Calculated properties

r2SCAN meta-GGA run on ScPt₂Ga (I4/mmm, No. 139) finished: free-carrier plasma frequency = 2.48 eV, root mean square (RMS) electron velocity on the Fermi surface = 4.82 ×10⁵ m/s, ρλ = 42.2 ×10⁻¹⁶ Ω m², min. plasma freq. = 2.15 eV, ωp,max = 3.03 eV, electrical resistivity times electron mean free path (ρ·λ) for transport along the best axis = 29.7 ×10⁻¹⁶ Ω m²
r2SCAN meta-GGA run on high-temperature Ba₃Y(BO₃)₃ finished: bulk-to-shear modulus ratio = 2.03, vl = 5.10 km s⁻¹, transverse acoustic velocity = 2.78 km s⁻¹, average acoustic velocity = 3.11 km s⁻¹, θD = 380 K, minimum phonon thermal conductivity = 1.0 W/m·K